When the aqueous conversion of [Cu(C2H4NO2)(H2O)4]⁺ (octahedral, doublet, ligand bound by 1 amine N and 1 carboxyl O) to [Cu(C2H4NO2)(H2O)2]⁺ (square planar, doublet, ligand bound by 1 amine N and 1 carboxyl O) (balanced by liquid water; ligand, in any protonation state: glycinate) is calculated with ωB97M-V/SMD//B3LYP-D4 with no outer waters (remark: not checked against measurements), the standard Gibbs energy change at 25 °C is 5.5 kJ/mol.
We ran LC-ωPBE-D3(BJ)/SMD//B3LYP-D4 with no outer waters on the aqueous conversion of [Hf(C2H3O2)(OH)5]²⁻ (distorted pentagonal bipyramidal, singlet, ligand bound by 2 carboxyl O) to [Hf(C2H3O2)(OH)5(H2O)]²⁻ (pentagonal bipyramidal, singlet, ligand bound by 1 carboxyl O) (balanced by liquid water; ligand, in any protonation state: acetate) (remark: not checked against measurements) and found that its standard Gibbs energy change at 25 °C is 29.5 kJ/mol.